Calculations on IrPt5Ge2Si (Amm2) with SevenNet-0 (machine-learned potential) (remark: doubtful: it relaxed to a cell whose proportions differ from the given one's by over 8%) yield a lowest zone-center optical phonon frequency (negative if imaginary) of 44.61 1/cm.

With GGA-PBEsol, we obtain for Al4InN5 (Imm2) a low-frequency dielectric constant of 9.4.

With RS-DDH, we obtain for Ta2Sr2O7 (Cmcm) (under 15 GPa) a calculated band gap Eg of 4.88 eV. In experiments on Ta2Sr2O7 (Cmcm) at ambient pressure, the band gap is 4.55 eV (powder).

With HSE, we obtain for Zn2BaGeAs (I4mm) a density of states N(E) averaged over approximately EF ± 0.2 eV of 0.351 states/eV per atom.

With mBEEF, we obtain for HfTiPdCu (P4mm) a density of states N(E) averaged over approximately EF ± 0.2 eV of 0.516 states/eV per atom and a Fermi velocity averaged over the Fermi surface of 3.979 10⁵ m/s.

Calculations on Ni3PdIn4 (Im-3m) with GGA-PBEsol yield an E_f of -0.21 eV/atom.

With GGA-PBEsol, we obtain for Al3Ag2Ta (P4mm) a density of states N(E) averaged over approximately EF ± 0.2 eV of 0.428 states/eV per atom.

With GGA-PBEsol, we obtain for K3NaS2 (P-4m2) an average electron effective mass of 0.34 mₑ.

Calculations on Al2Co2Si (P-3m1) with GGA-PBEsol yield a bulk elastic modulus of 173 GPa.

Calculations on HgKRbTe (F-43m) with GGA-PBEsol (remark: without LO-TO splitting) yield a highest phonon wavenumber at q = 0 (without LO–TO splitting) of 103 1/cm.

Calculations on KFrCl2 (R-3m) with HSE yield a mean atomic volume of 38.7 A^3/atom.

With LDA, we obtain for hexagonal WC a density of states N(E) averaged over approximately EF ± 0.4 eV of 0.168 states/eV per atom.

Calculations on Co3IrNb2 (R-3m) (constrained to the Zr2IrCo3 lattice) with r²SCAN yield a density of states N(E) averaged over approximately EF ± 0.2 eV of 0.874 states/eV per atom, a spin polarization P close to the Fermi level of -15.15 % and a largest on-site spin moment of 1.786 μB.

With r²SCAN, we obtain for CuAu2SbS4 (I-42m) (constrained to the Ag2CuSbS4 lattice) (remark: without LO-TO splitting) a highest phonon wavenumber at q = 0 (without LO–TO splitting) of 277 1/cm.

With CHGNet 0.3.0 (machine-learned potential), we obtain for AlGa2P3 (I-4m2) a mean atomic volume of 20.9 A^3/atom.

Calculations on Ge (P21/m) with HSE yield a calculated minimum direct energy gap of 0.484 eV.

Calculations on KNaSb2O4 (C2) with r²SCAN+D3(BJ)-ATM (remark: doubtful: it includes the strain energy of another functional's geometry) yield an E_f of -1.65 eV/atom.

With LDA, we obtain for Y3LaO4Br2I2 (I4mm) a mean atomic volume of 21.1 A^3/atom.

Calculations on InPd2Mn (Fm-3m) (biaxial ε∥ = +0.75%, (001) plane) with r²SCAN+SOC yield a magnetic moment per atom of 1.12 μB/atom.

With r²SCAN, we obtain for RuAsP (Pmn21) (biaxial ε∥ = +3%, (001) plane) a maximum first-shell bond length around ruthenium of 2.554 Å and a relative change in the (001) interplanar spacing of -0.949 %.

Calculations on Hg3MgSe4 (P-43m) with r²SCAN (remark: doubtful: the gap is so narrow that the bands may be inverted) yield an average electron effective mass of 0.03 mₑ.

With PET-MAD-S 1.6 (machine-learned potential), we obtain for Nb2MoCN2 (I4/mmm) a mean atomic volume of 10.9 A^3/atom.

With GGA-PBEsol, we obtain for CdHg2ZnTe4 (R3m) a single-crystal elastic constant C44 of 13.76 GPa, a Poisson's ratio (Voigt–Reuss–Hill average) of 0.341, a polycrystalline longitudinal elastic wave velocity vl of 3.036 km s⁻¹, a polycrystalline shear wave velocity of 1.493 km s⁻¹ and a Debye temperature ΘD from the average sound velocity of 156.0 K.

Calculations on HfRb2Br4I2 (C2/m) with GGA-PBEsol yield a lowest zone-center optical phonon frequency (negative if imaginary) of 18.79 1/cm.

Calculations on Sn2Ge3Se2TeS2 (Cm) with GGA-PBEsol (remark: doubtful: the cell and its end members may not have kept one structure) yield a mixing enthalpy with respect to Cm Sn2Ge3Se2Te3 and Cm Sn2Ge3Se2S3 of 4.917 meV/atom.

With MACE-MPA-0 (machine-learned potential), we obtain for Sc2TeS (P63/mmc) (under biaxial strain of -3.6% in the (0001) plane, other dimensions fixed) an E_strained − E_unstrained of 34.06 meV/atom and a half-trace of the in-plane stress tensor (compression negative) of -7.981 GPa.

Calculations on Sn2SeS3 (R-3m) (-1.2% biaxial strain in the (0001) plane) with GGA-PBEsol (remark: doubtful) yield a low-frequency dielectric constant of 14.6.

Calculations on AuNa5O2Te (P4/mmm) with r²SCAN yield a mean atomic volume of 21.2 A^3/atom.

With PET-OMAD-S (machine-learned potential), we obtain for SnGeSi6 (P-42m) (biaxial ε∥ = +2.4%, (001) plane) a mean atomic volume of 22.4 A^3/atom.

With GGA-PBEsol, we obtain for ScRh2PtB (P4/mmm) (on the lattice of ScRh2NiB) (remark: without LO-TO splitting) a highest phonon wavenumber at q = 0 (without LO–TO splitting) of 918 1/cm.

With TASK, we obtain for Al3La2Ge (P-6m2) (constrained to the Sr2Al3Ge lattice) a density of states N(E) averaged over approximately EF ± 0.2 eV of 0.398 states/eV per atom.

With LDA, we obtain for In2Al2PSb3 (P-4m2) (remark: without LO-TO splitting) a highest phonon wavenumber at q = 0 (without LO–TO splitting) of 341 1/cm.